Calculated properties

r2SCAN predicts that CsGaS₂-mC16(010) has an ionization potential of 4.92 eV.
r2SCAN predicts that PbZn₂GeN₄(010) (Pmn2₁) has an ionization potential of 5.56 eV.
r2SCAN predicts that NaAlTe₂(110) (I4/mcm) has an ionization potential of 4.15 eV.
r2SCAN predicts that rock-salt LuN(100) has an ionization potential of 3.27 eV.
r2SCAN+rVV10 predicts that CsBaI₃(130) (Cmcm) has an ionization potential of 5.71 eV.
r2SCAN+rVV10 predicts that AgZnGaS₃(110) (I4̄2d) has an ionization potential of 6.23 eV.
r2SCAN predicts that Ca₇V₃N₉(101) (P2₁/m) has an ionization potential of 2.92 eV.
r2SCAN predicts that Ge₃Sb₄O₁₂(110) (I4̄3d) has an ionization potential of 6.41 eV.